## Ta,N-codoped polar orthorhombic ZrO2 (Pca2₁) with Ta on 6.25% of cation sites and N on 3.12% of anion sites, zero external stress, one special quasi-random Zr30Ta2O62N2 cell, domain-wall-free switching with interchange of the spacer and polar layers
r2SCAN+rVV10 results
remark: not checked against measurements; the band's highest image may be no saddle; another path to the same state is lower
energy barrier to polarisation reversal, ΔE_b: 95.4 meV per formula unit

## AlN (wurtzite), Be content 16.7% and Si content 16.7% of cation sites, cell relaxed to zero stress, single Al32Be8Si8N48 SQS, lowest-energy polarization inversion path found with no imposed uniformity, 48 f.u.
DFT-LDA results
remark: not checked against measurements
energy barrier to polarisation reversal, ΔE_b: 81.9 meV per formula unit